Computed values

| Crystal | Symmetry | Method | Result |
|---|---|---|---|
| Σ5(210) Al bicrystal with Cu and Sc at the boundary | - | DFT (PBE) | boundary energy -0.007 J/m²; segregation energy -0.620 eV per solute; segregation energy of the least bound solute -0.636 eV; boundary expansion 1.07 Å |
| Ni Σ5(310) with Zr | - | DFT (PBE) | boundary energy -0.318 J/m²; segregation energy -1.95 eV per solute; embrittling potency -0.920 eV per solute; segregation energy of the least bound solute -1.95 eV |
| Ag2Au3SeS4 | #12 | DFT (r2SCAN) | net magnetic moment 0.00 μB/atom |
| excess hole in bulk MgO | - | VASP (tuned hybrid, single points) | optical depth 1.82 eV |